Simulation summary

r2SCAN predicts that a two-dimensional structure of Ga6Te2SeS3 (remark: doubtful: the cell and its end members may not have kept one structure) has an alloy formation energy referenced to the corresponding Ga2SeS and Ga2TeS sheets of -3.232 meV per atom.

SevenNet-0 (machine-learned potential) predicts that a sheet of Ga8Te3SeS4 (remark: doubtful: the cell and its end members may not have kept one structure) has an alloy formation energy referenced to the corresponding Ga2SeS and Ga2TeS sheets of -5.898 meV per atom.